First-principles data

chalcopyrite AIS, r2SCAN-optimized structure / evGW0 / calculated lowest direct bandgap 1.87 eV; vs observed: band gap 1.88 eV (chalcopyrite, 300 K, direct)